First-principles data

the aqueous equilibrium [Sb(OH)4]⁻ + C3H4O4 ⇌ [Sb(C3H2O4)(OH)2(H2O)]⁻ + H2O, ligand, in any protonation state: malonate
functional: ωB97M-V/SMD//B3LYP-D4 with 12 explicit outer waters plus a DLPNO-CCSD(T) correction found without them
remark: not checked against measurements, and ωB97M-V/SMD's mean absolute error on binding constants is 1.8 log units
log10 of the equilibrium constant at 25 °C: 9.4